* tetragonal (P42/nmc) ZrO2 co-doped with Y on 12.5% and Si on 6.25% of the cation sites, with compensating vacancies on 3.12% of the O sites, cell and ions relaxed to zero stress, single Zr26Y4Si2O62 SQS cell: r2SCAN+rVV10 (remark: this method missed its lab check; the tetragonal cell is distorted, and is tetragonal only on average) mean static permittivity (at fixed strain) 30.7, lowest principal static permittivity (at fixed strain) 27.1, middle principal static permittivity (at fixed strain) 29.7, highest principal static permittivity (at fixed strain) 35.4
* clean RuAl(110) surface, ordered monolayer of the carboxylic acid C12H22O2 (R-COOH → RCOO* + ½ H2, R = undec-10-enyl): optB88-vdW on rev-vdW-DF2 geometries (remark: not checked against measurements; r2SCAN+rVV10's magnetism here may be an artefact; a small difference, which magnifies errors) reaction energy per added molecule (on going from 3.19 to 3.99 per nm², negative if favourable) -3.3 eV, reaction energy per added molecule (on going from 3.99 to 5.32 per nm², negative if favourable) -2.9 eV
* unfunctionalized (10-10) face of ZnO in the wurtzite structure, Cl atom (in BCl2; bonded to B) of reacted BCl3 (split into BCl2 (on O and Zn) and Cl (on Zn)), surface concentration Γ = 0.75 nm⁻²: PBEsol ΔSCF on r2SCAN+rVV10 geometries (remark: its lab check passed, but had no case like this; other products may be lower) core-level Cl 2p3/2 binding energy (from the vacuum level of the adsorbate-free surface, calibrated to one measured line) 205.55 eV
* niobium cluster of 2 atoms on Ru(0001) precovered with a complete H layer in fcc threefold hollows, best structure from the search, no reaction with the substrate: r2SCAN+rVV10 (remark: this method missed its lab check; rests on an intact structure that is metastable against reacting with the surface) binding energy per atom against isolated adatoms (positive if bound) -0.23 eV, energy to detach one atom as an isolated adatom -0.46 eV, energy per atom relative to the bulk metal 1.78 eV, binding energy per atom against free atoms (positive if bound) 4.98 eV
* oxygen vacancy near the a-SiO2/a-InGaZnO4 interface (model 2), a-InGaZnO4 side of interface 2, d = 0.5 Å: TASK (remark: one site in one model; one charge is only metastable; the defect moves or rebonds away from this site; a lower structure may be missing; the same calculation in HSE06 missed its lab check) transition level above valence band of amorphous InGaZnO4 (+2/+1) 3.82 eV
* the gas-phase protolysis Ti(N(CH3)2)3Cp + HI → Ti(N(CH3)2)3I + CpH: PBE0-D3(BJ)//ωB97X-D3(BJ) (remark: the same calculation in ωB97M-V missed its lab check on activation energies; a far lower saddle may exist) activation enthalpy at 298 K (from separated reactants, singlet path) 82.0 kJ/mol
* MgSe2Zn in No. 115, scandium-for-zinc substitution (Sc_Zn), chemically ordered alloy: DFT-HSE06 (remark: this method missed its lab check on levels) zero phonon line (hole capture at charge 0) 2.78 eV, relaxation energy (hole capture at charge 0) 0.29 eV, mean phonon energy (hole capture at charge 0) 30 meV, lower bound on the Huang Rhys factor (hole capture at charge 0) 9.9, classical barrier to nonradiative capture (hole capture at charge 0) 5.25 eV, emission peak if radiative (hole capture at charge 0) 2.49 eV
* the reaction SiH2I2* → SiH2I* + I* on Si-terminated tetragonal MoSi2(112) precovered with 8.1 Cl per nm², 1.24 nm² cell: RPBE//rev-vdW-DF2 (remark: the surface itself rearranges; the layer has a lower arrangement that the search missed; the layer rearranges into a higher form than its reference, and a lower one may exist; may include a further rebuilding of the surface; the barrier may be too low, as DFT didn't follow the whole path; the reactant is unbound in this method, so this means little) activation barrier from the adsorbed reactant 2.80 eV
* the gas-phase protolysis Rh(MeCp)(chd) + HI → Rh(chd)I + MeCpH, MeCpH: 1-methylcyclopentadiene, chd: 1,3-cyclohexadiene: ωB97X-D3(BJ) Rh-C distance (reacting bond in the first reactant) 2.20 Å, Rh-C Mayer bond order (reacting bond in the first reactant) 1.85, Hirshfeld charge on the Rh in the first reactant 0.33 e, H-I distance (reacting bond in the second reactant) 1.61 Å, H-I Mayer bond order (reacting bond in the second reactant) 0.99
* atomic H adsorbed on Mo(110) precovered with 1.7 PhMe per nm², lateral cell area: 1.75 nm²: rev-vdW-DF2 (remark: this method missed its lab check on clean surfaces; the search may have missed a lower arrangement of the layer; the clean surface's cell may differ in width) change in adsorption energy from the clean surface (positive if weaker) -0.02 eV
* SiHMe3 adsorbed on bare β-Si3N4(0001), non-dissociative adsorption, θ = 0.67 nm⁻²: r2SCAN+rVV10 (remark: the surface is metastable, as it has a lower form; at best metastable, as a reacted form is lower in r2SCAN+rVV10) net Bader charge on the adsorbate 0.04 e, vacuum level shift on adsorption -0.92 eV
* amorphous In-Ga-Zn oxide (In:Ga:Zn = 5:1:6), In atom (bonded to 5 O; 3.42 Å from the defect) at an O vacancy with one H 2.7 Å away (charge -1; as H on metal; the missing O was bonded to 2 In and 2 Zn; the metals nearest to the vacant site are In at 1.7 Å, Zn at 1.9 Å, In at 2.0 Å, Zn at 2.7 Å and Ga at 3.6 Å): LAK on r2SCAN geometries (remark: such values missed their lab check, which had only other elements; a learned potential made the glass; it may ionize in a larger cell; metals trap two of the electrons, and in HSE06 such forms are almost never as stable as charge +1) quadrupole coupling C_Q of ¹¹⁵In 182 MHz
* pristine (10-10) facet of AlN, reaction N2H4(g) → N2H3* + H* (dissociative adsorption; N2H3 goes to the Al atom and H to the N atom) at two top atoms that face each other across a trough (bare Al and bare N), lateral cell size 1.23 nm²: RPBE//r2SCAN+rVV10 (remark: r2SCAN+rVV10 missed its lab check on barriers) activation barrier (from the adsorbed state) 0.06 eV, transition-state energy (relative to the separated reactants) -1.75 eV, reverse barrier 0.69 eV
* Ca-doped polar orthorhombic (Pca2_1) Hf0.5Zr0.5O2 with Ca on 3.12% of cation sites, compensating vacancies on 1.56% and uncompensated vacancies on 1.56% of the O sites, zero external stress, one Zr16Hf15CaO62 SQS supercell, one domain, index 1 for the long axis and 3 for the polar axis, pointing along P relative to fluorite: DFT (LDA) (remark: not checked against measurements) piezoelectric constant e33 -1.26 C/m², piezoelectric constant e31 -0.70 C/m², piezoelectric constant e32 -1.20 C/m², piezoelectric constant e15 0.03 C/m², piezoelectric constant e24 0.83 C/m²
* Si0.5Ge0.5(100)-(2×1):H (one H per dimer atom), etch step (*Ge)GeH3 + *Ge-H → *Ge + *Ge + GeH4(g) (GeH4 leaving, with a neighbour's H; once the site has reacted with 2 H2), 1.22 nm² slab model: HSE06-D3(BJ)//r2SCAN+rVV10 (remark: r2SCAN+rVV10 missed its lab check on barriers; may include the relief of strain in an etched pit; one random arrangement of the alloy) reverse barrier (from the adsorbed products) 0.50 eV
* amorphous LaAlO3, one Kr atom, at one cell's bottleneck, in a ring of 5 Al and 5 O atoms, centred 1.62 Å from the nearest atom of the undisturbed glass, closest contact Kr to O 2.56 Å: rev-vdW-DF2 on r2SCAN+rVV10 geometries (remark: not checked against measurements; a learned potential made the glass; bonds of the glass change; a lower path may be missing; the energy may include a settling of the glass) barrier to diffusion (highest point of the easiest path through the glass, relative to the lowest site) 3.33 eV